Calculated properties

Formula, Space group, Case, Functional, Result
Ti4VSiSb2, I4/mcm, -, r2SCAN, average Ti Bader charge 1.08 e; average V Bader charge 0.53 e; average Si Bader charge -1.63 e; average Sb Bader charge -1.62 e
CaPbI4, C2/m, -, r²SCAN+rVV10, calculated smallest same-k valence-to-conduction gap with SOC 2.43 eV
Ba3ZnON2, P4/mmm, -, r2SCAN, "B/G ratio 2.16; longitudinal sound velocity v_L 4.30 km s⁻¹; transverse sound velocity 2.30 km s⁻¹; average sound velocity 2.57 km s⁻¹; Debye temperature T_D 273 K; κ_L,min 0.63 W/mK"
Fe3NbV2(PO4)6, R3, -, r²SCAN+U, "∂E_g/∂p -16.7 meV/GPa; calculated band gap volume deformation potential 2.28 eV; calculated slope of the minimum direct gap vs. ln(V/V_0) 2.19 eV; relative change in magnetic moment per unit volumetric strain, (dM/M)/(dV/V) 0.17; hydrostatic bulk modulus 136 GPa"
Mg8Au2In3, Cmmm, -, r2SCAN, 450 nm reflectance 67 %; 550 nm reflectance 70 %; 633 nm reflectance 75 %; 650 nm reflectance 75 %
Ag2CuSnSe3S, Cm, -, r²SCAN+rVV10, unscreened Drude ħω_p 2.29 eV; lowest of the three principal unscreened plasma energies 2.16 eV; lowest bulk plasmon energy 1.34 eV; width of the transparency window above the plasmon 0.00 eV; solar absorptance of an opaque sample 71 %; daylight transmission at 10 nm thickness 65 %
Sr2RhPd3As4, P-4m2, -, r2SCAN, unscreened Drude ħω_p 4.00 eV; lowest of the three principal unscreened plasma energies 1.67 eV; lowest bulk plasmon energy 14.84 eV; localized surface plasmon resonance quality factor −ε_1/ε_2 at 633 nm 0.57; solar absorptance of an opaque sample 41 %; daylight transmission at 10 nm thickness 46 %
TlBeCrS3, Cmcm, -, r2SCAN, mean atomic volume 19.7 Å³/atom
Co7Al12, P-1, -, r2SCAN, net spin moment 0.00 μB/atom
CrMnPtGa, F-43m, -, r2SCAN, real dielectric function ε_1(633 nm) 7.4; imaginary part of the dielectric function at 633 nm 15
Cs4YF7, C2/m, -, r2SCAN, mean Cs Bader volume 36.2 Å³; mean Y Bader volume 12.3 Å³; mean F Bader volume 18.3 Å³
MgHfAgAu, F-43m, -, r2SCAN, 450 nm reflectance 36 %; 550 nm reflectance 41 %; 633 nm reflectance 53 %; 650 nm reflectance 55 %
Mg5Pd2Sn4, Pbam, -, r2SCAN, Drude plasma frequency 5.43 eV; rms Fermi velocity ⟨v_F²⟩^(1/2) 8.71 ×10⁵ m/s; ρλ 15.8 ×10⁻¹⁶ Ω m²; minimum plasma frequency 3.76 eV; highest plasma frequency ω_p in any direction 7.42 eV; ρ × λ (best axis) 9.39 ×10⁻¹⁶ Ω m²
CaRh2Al9, P6/mmm, -, r2SCAN, DOS at the Fermi level 0.13 per eV per atom
Pt2IrTe6, P-31m, 193Ir Mössbauer spectrum, r²SCAN+rVV10, δ(Ir) relative to metallic Ir -0.57 mm/s
CuInTeS, Cc, -, r²SCAN + spin-orbit coupling, VB split-off energy 0.18 eV; spin splitting ΔE_VB 61 meV; valence-band linear Rashba/Dresselhaus spin-splitting coefficient 1.1 eV Å; conduction-electron spin splitting 32 meV; spin-splitting parameter α of the conduction band 1.2 eV Å